{"compound": "the reaction CH3CHCH2* → CH3CHCH* + H* on Si-terminated MnP-type RhSi(011) (axes b < a < c)", "method": "harmonic transition-state theory on RPBE//rev-vdW-DF2", "log10 k_fwd (s⁻¹) at 200 °C": 3.0, "log10 k_fwd (s⁻¹) at 300 °C": 4.8, "log10 k_fwd (s⁻¹) at 400 °C": 6.0, "log₁₀(k_−1/s⁻¹), reverse step, per site with θ = 1 for each reacting adsorbate, T = 300 °C": 2.7, "base-10 logarithm of the reactive sticking coefficient at 300 °C": -11.3}
{"compound": "amorphous TiO2 with 4.1 OH/nm²", "system": "reaction O-H* + Ru(EtCp)2 → O-Ru(EtCp)* + EtCpH (Ru(EtCp)2 = bis(ethylcyclopentadienyl)ruthenium) at a full inhibitor layer of trimethoxy(propyl)silane (bound by Si(nPr)(OMe)3 + H* → SiC5H13O2* + CH4O; 2.0 per nm²), less one molecule per cell,, A = 1.46 nm², P = 10 Pa", "method": "transition-state theory on optB88-vdW//r²SCAN+rVV10", "remark": "not checked against measurements; one patch of a glass that a learned potential made; the product can fall back, so it assumes a further step that takes 1 s; with estimated vibrations", "log10 of the site-normalized net reaction rate in s⁻¹ at 150 °C, with competing channels neglected": -8.8, "log10 of the site-normalized net reaction rate in s⁻¹ at 250 °C, with competing channels neglected": -9.5, "log10 of the site-normalized net reaction rate in s⁻¹ at 350 °C, with competing channels neglected": -7.6}
{"compound": "MoO2(HCl)(NH)Cl adsorbed on the Mo/N-terminated (001) surface of β-Mo2N", "method": "rev-vdW-DF2", "remark": "this method missed its lab check; some starts fell apart, so it may be short-lived", "E_form (ref. Mo(s), HCl(g), NH3(g), H2O(g), H2(g)) [eV]": -4.94}
{"compound": "cubic Laves phase SrAl2", "system": "structure optimized with r2SCAN", "method": "r²SCAN+SOC", "ρ₀λ product (constant mean free path approximation) [×10⁻¹⁶ Ω m²]": 13.3}
{"compound": "aqueous Ga(OH)2(H2O)-NHGa(OH)2(H2O) + NH3 reaction (Ga–N cleavage, GaN cluster model)", "system": "with 3 extra explicit water molecules and 1 M etchant, route where the new group first attaches to the metal", "method": "ωB97M-V/C-PCM//B3LYP-D4", "remark": "this method missed its lab check; the metal has fewer neighbors than in many solids, so may react far more easily than its film; the metal may hold too few waters; ωB97M-V's barriers on metals are below measured ones; forms with a further bridge, which can be much lower, were left out", "activation free energy at 25 °C (largest rise from the reactants or any earlier minimum) [kJ mol⁻¹]": 54.5, "log10 of the reaction rate per bond in 1/s from the Eyring equation at 25 °C with 1 M etchant": 3.3}
{"compound": "amorphous InGaZnO_x (In/Ga/Zn molar ratio 2/1/2)", "system": "random O atom, defect-free", "method": "LAK with a full core hole on r²SCAN geometries", "remark": "such values missed their lab check; a learned potential made the glass", "1σ width of the distribution of O K-edge spectral centroids over 32 absorbing sites [eV]": 0.30, "spectral centroid Ec of the O K-edge absorption over 528–548 eV at 1 eV broadening, calibrated using the measured ZnO peak and averaged over the 4 sites with 2 Ga + 1 Zn coordination [eV]": 538.75, "spectral centroid Ec of the O K-edge absorption over 528–548 eV at 1 eV broadening, calibrated using the measured ZnO peak and averaged over the 3 sites with 1 Ga + 3 Zn coordination [eV]": 538.60, "spectral centroid Ec of the O K-edge absorption over 528–548 eV at 1 eV broadening, calibrated using the measured ZnO peak and averaged over the 5 sites with 2 In + 2 Zn coordination [eV]": 538.32, "spectral centroid Ec of the O K-edge absorption over 528–548 eV at 1 eV broadening, calibrated using the measured ZnO peak and averaged over the 4 sites with 3 In + 1 Zn coordination [eV]": 538.25, "intensity-weighted mean energy of O K-edge absorption in the 528–548 eV range, averaged over the 4 sites where the absorber bonds to 1 In, 1 Ga and 1 Zn, with spectra broadened by 1 eV and calibrated to the measured peak of ZnO [eV]": 538.49}
{"compound": "Si(111), with one H on each top Si atom", "system": "etch step (*Si)GeHF2 + H2O(g) → *SiH + GeHF2(OH)(g) (H2O breaking the last Ge-Si back bond), 1.15 nm² cell", "method": "HSE06-D3(BJ)//r²SCAN+rVV10", "remark": "r2SCAN+rVV10 missed its lab check on barriers", "reaction barrier with respect to the adsorbed reactant [eV]": 1.97, "ΔETS (relative to the separated reactants) [eV]": 1.74, "transition-state energy relative to the adsorbed products [eV]": 1.68, "overall barrier height with desorption, max(Ej − Ei) for state j after state i [eV]": 1.97}
{"compound": "amorphous HfO2 with 6.7 OH/nm²", "system": "reaction O-H* + HfCl4 → O-HfCl3* + HCl at a full inhibitor layer of benzenethiol (bound by PhSH + OH* → C6H5S* + H2O; 4.2 per nm²), A = 1.19 nm², P = 10 Pa", "method": "transition-state theory on ωB97M-V//r²SCAN+rVV10", "remark": "not checked against measurements; from a constrained structure, not a true saddle; one patch of a glass that a learned potential made; other bonds change too; with estimated vibrations", "log10(k/s⁻¹) from the adsorbed state at 250 °C": -5.4}
{"compound": "dipolar dissociation (DD) channel e⁻ + AlCl2Br → Cl⁻ + [AlClBr]⁺ + e⁻ (gas phase)", "method": "r²SCAN-D4//ωB97X-D3(BJ)", "remark": "not checked against measurements", "thermochemical threshold Eth(0 K) [eV]": 9.07}
{"compound": "tetragonal polymorph of HfO2 (P42/nmc) with 6.25% of its cation sites taken by Sc and 6.25% by Ta", "system": "zero external stress, random alloy modelled by one Hf28Sc2Ta2O64 SQS", "method": "r²SCAN+rVV10", "effective coordination number of Sc": 6.0, "average first-shell bond length of Sc [angstrom]": 2.140, "effective coordination number of Hf": 6.5, "average first-shell bond length of Hf [angstrom]": 2.132, "effective coordination number of Ta": 5.8, "average first-shell bond length of Ta [angstrom]": 2.007}
{"compound": "cubic InP", "space_group": "F-43m, #216", "system": "Ir_In center, total magnetic moment 2 μB for q = 0 and 3 μB for q = -1", "method": "r2SCAN", "remark": "the spin is unsure; such values missed their lab check", "photoluminescence linewidth at 0 K for recombination of a valence-band hole with the defect in charge state -1 [eV]": 0.11}
{"compound": "M-phase (P21/c) ZrO2 (001) film with 6 layers of metal ions and vacuum on both sides", "system": "2×1 in-plane supercell, unpassivated", "method": "HSE06 on r²SCAN+rVV10 geometries", "remark": "this method missed its lab check; the k-mesh can miss a band edge", "ionisation energy from the bulk band edge (mean of both faces) [eV]": 9.07}
{"compound": "Mn impurity in the coherent twin boundary (Σ3 [1-10](111) symmetric tilt) of FCC Rh", "system": "occupying Rh lattice sites, 3.2 solutes per nm²", "method": "LDA + Landauer transport", "remark": "the same calculation in r2SCAN missed its lab check on pure metals' clean boundaries; what a magnetic solute adds depends strongly on the functional; may not be converged", "solute-induced increase in specific grain boundary resistance [fΩ m²]": 0.0913, "resistance–area product (RA) [fΩ m²]": 0.169, "mean electron reflectivity [%]": 27.1, "area-normalised Landauer conductance, G/A [×10¹⁵ S/m²]": 1.607}
{"compound": "vasilite (Pd16S7)", "system": "structure optimized with r2SCAN", "method": "PBEsol + Boltzmann transport with a constant mean free path", "remark": "the same calculation in r2SCAN missed its lab check", "295 K ordinary Hall coeff. (low field, − for electrons, + for holes) [×10⁻¹⁰ m³/C]": 4.96}
{"compound": "180° polarization domain wall on (10-10) in wurtzite-structure Al0.667Ca0.167Si0.167N", "system": "zigzag inversion domain boundary (IDB*), single random configuration of 216 sites", "method": "r²SCAN+rVV10", "remark": "not checked against measurements; a lower form on the path isn't counted", "domain wall energy density [mJ/m²]": 158, "mean Eb for domain wall motion by one step, wall kept flat [mJ/m²]": 509}
{"compound": "amorphous In-Ga oxide (In:Ga = 1:1)", "system": "Ga atom (neighbours O at 1.89, 1.89, 1.93 and 1.97 Å; H at 1.65 Å; nearest metal Ga at 3.00 Å; 1.65 Å from the defect) at interstitial H (charge -1; as H on metal; nearest metals Ga at 1.7 Å, Ga at 2.2 Å, In at 2.3 Å, In at 2.9 Å and Ga at 3.1 Å)", "method": "HSE06 ΔSCF on r²SCAN geometries", "remark": "not checked against measurements; a learned potential made the glass; usually not the lowest form at this charge; includes a lasting rearrangement of the glass; without the cell's charged background, about 0.2 eV higher per unit of positive charge", "Ga 2p chemical shift in binding energy, referenced to the average of all Ga sites in the defect-free film [eV]": -0.66}
{"compound": "SiC", "space_group": "P63mc, #186", "system": "Ga substituting for Si at the C-core basal-plane 30° Shockley partial, 4H polytype, Burgers vector 1/3⟨1-100⟩, line along ⟨11-20⟩, glide plane (0001), core structure: glide set, with its core atoms paired along the line, one defect per 12.3 Å of line", "method": "r2SCAN", "remark": "this method missed its lab check in Si", "binding energy to the dislocation (positive = attractive) at a Fermi level 0.44 eV above the VBM [eV]": 0.53, "binding energy to the dislocation (positive = attractive) at a Fermi level 1.85 eV above the VBM [eV]": 0.41}
{"compound": "Al adatom on freestanding monolayer 1T-HfSe2", "method": "HSE06", "remark": "depends on the cell's size; not checked against measurements", "binding energy of the free neutral atom to the sheet (positive if bound) [eV]": 2.04}
{"compound": "(Sr_Hf, V_O) defect pair at the 180° domain wall parallel to (010) in the polar orthorhombic Pca2₁ phase of HfO2", "system": "X2^- mode changes sign across the DW, polar layers unshifted (locally Pbca), q = 0, pair at (0, 0, 0) and (0.25, -0.25, 0.25) in the nonpolar reference cell, O_3c site, 1 pair/53 Å² of DW, DW motion by O shifts across the cation plane", "method": "HSE06 on r²SCAN+rVV10 geometries", "remark": "not checked against measurements", "easier-direction activation barrier for a domain-wall step across the defect [eV]": 0.913, "energy barrier for the DW to step through the point defect, hard direction of motion [eV]": 1.082, "overall barrier to wall passage through the defect, lower-barrier direction [eV]": 1.044, "overall energy barrier for the domain wall to pass the defect, harder direction [eV]": 1.136, "energy barrier for moving the defect-free domain wall over the same wall area [eV]": 0.930}
{"compound": "α-quartz SiO2", "system": "C_O-Ga_Si associate, charge 0, spin 1/2, about C1 symmetry, nucleus: O with 1 C at 1.38 Å and 1 Si at 1.64 Å, 1.38 Å from the atom with the most spin", "method": "HSE06", "isotropic hyperfine parameter a for ¹⁷O [MHz]": -16.7, "uniaxial hyperfine constant b of the oxygen-17 nucleus (A∥ = a + 2b) [MHz]": -22.0, "nuclear quadrupole coupling constant of ¹⁷O [MHz]": -9.93, "asymmetry of the EFG tensor": 0.33, "integrated spin magnetization in the atom's Voronoi volume [electrons]": 0.121, "integrated s spin density inside the atomic PAW sphere [electrons]": 0.002}
{"compound": "O-vacancy defect near the interface of an amorphous Al2O3 film on amorphous InGa3Zn2O8", "system": "1.2 Å into the amorphous Al2O3 from interface 1, total charge +2, reaction: H in the O vacancy + H on a nearby anion → the vacancy + H2", "method": "HSE06", "remark": "one path at one site in one model; may include a change elsewhere in the stack; not checked against measurements", "forward activation energy [eV]": 1.69, "backward barrier [eV]": 0.57, "reaction energy, ΔE [eV]": 1.13}
{"compound": "(OH + H)/AlN(10-10) (one Al-OH bond per top Al, one N-H bond per top N)", "system": "surface O atom (bonded to Al, and to Hf of the adsorbate; level with the adsorbate-free surface's top heavy atom) beside the adsorbed product of the step O-H* + HfCl4 → O-HfCl3* + HCl, 1.08 nm⁻² coverage", "method": "r²SCAN ΔSCF on r²SCAN+rVV10 geometries", "remark": "its lab check passed, but had no case like this; the surface is metastable, as it has a lower form; the product may have lower forms", "BE(O 1s) relative to E_vac of the surface prior to adsorption (single-line experimental calibration) [eV]": 535.48}
{"compound": "InGaZnO4", "space_group": "P2/m", "system": "H migration by the interstitial mechanism, with its cations ordered, path: the lowest for long-range travel along one line, charge +1", "method": "r2SCAN", "remark": "a rival form or path lies close; not checked against measurements", "volume of migration, defined as +∂Em/∂p [Å3]": -0.5, "∂Em/∂ε_biax in the (001) plane, tensile strain positive [meV/%]": 42, "change in migration barrier per unit tensile strain, uniaxial stress along [100] [meV/%]": 22}
{"compound": "wurtzite-structure Al0.67Sc0.33N with 16.7% of its cation sites occupied by B", "system": "ε = -1% (biaxial), (0001) film, Al24Sc16B8N48 SQS supercell, collective wurtzite-to-wurtzite inversion via the layered-hexagonal geometry", "method": "PBEsol", "remark": "not checked against measurements", "polarization reversal barrier [meV per formula unit]": 233.6, "ΔE(reversed − initial), same dopant site occupancy [meV per formula unit]": 30.3}